With r²SCAN+D4, we obtain for PtAg2H2 in Cmcm a decomposition energy ΔE_d (compound minus competing phases) of 43 meV/atom and a density of states at the Fermi level of 0.15 per eV per atom.
Calculations on Rb7Na3Er4(IO3)F21 in R3 with r²SCAN+rVV10 yield a decomposition energy ΔE_d (compound minus competing phases) of 37 meV/atom.
With DFT (r2SCAN), we obtain for Ti6Ge2N9 in R-3m a decomposition energy ΔE_d (compound minus competing phases) of 37 meV/atom and a density of states at the Fermi level of 0.27 per eV per atom.
Calculations on BaRu2B2 in I4/mmm with DFT (r2SCAN) yield a decomposition energy ΔE_d (compound minus competing phases) of -43 meV/atom and a density of states at the Fermi level of 0.48 per eV per atom.
Calculations on ZrNb2C3 in I4/mmm with DFT (r2SCAN) yield a decomposition energy ΔE_d (compound minus competing phases) of 34 meV/atom and a density of states at the Fermi level of 0.32 per eV per atom.
Calculations on ZrPdSb in Pnma with DFT (r2SCAN) (remark: with spin-orbit coupling) yield a decomposition energy ΔE_d (compound minus competing phases) of 31 meV/atom.
Calculations on ZnBe31O32 in P3m1 with DFT (r2SCAN) yield a decomposition energy ΔE_d (compound minus competing phases) of 22 meV/atom and an E_coh of 6.20 eV/atom.
With DFT (r2SCAN), we obtain for YScTe2Se2 in P21/c (remark: with spin-orbit coupling) a decomposition energy ΔE_d (compound minus competing phases) of 81 meV/atom.